crystal, system, theory, remark, quadrupole coupling C_Q of ²H [MHz], field-gradient asymmetry η
amorphous In2O3, "H atom (of a hydroxyl; nearest O at 0.967 and 2.27 Å; its O has In at 2.23 Å (which has 7 O), In at 2.24 Å (6 O), In at 2.52 Å (5 O)) at interstitial H (charge -1; as a hydroxyl; nearest metals In at 2.5 Å, In at 2.7 Å, In at 2.9 Å, In at 2.9 Å and In at 3.1 Å)", DFT (r2SCAN), "such values missed their lab check, which had only other elements; a learned potential made the glass; the structure isn't a minimum in HSE06; it may ionize in a larger cell; metals trap two of the electrons, and in HSE06 such forms are almost never as stable as charge +1", 0.303, 0.03